Calculations on monoclinic Pt$_2$Cu$_3$Au$_3$ (#10) (1:1 superlattice) with OFR2 yield a density of states N(E) averaged over approximately E$_F$ ± 0.4 eV of 0.371 states/eV per atom.

With PBEsol, we obtain for hexagonal Nb$_4$P$_2$BN (#187) (2:2 superlattice) a density of states N(E) averaged over approximately E$_F$ ± 0.4 eV of 0.391 states/eV per atom.

Calculations on tetragonal CaLaTe$_2$ (#123) with r2SCAN yield a density of states N(E) averaged over approximately E$_F$ ± 0.4 eV of 0.421 states/eV per atom.

Calculations on rhombohedral Hf$_4$Zr$_3$Ti$_3$Rh$_2$ (#166) (2:2 superlattice) with r2SCAN yield a density of states N(E) averaged over approximately E$_F$ ± 0.4 eV of 1.134 states/eV per atom.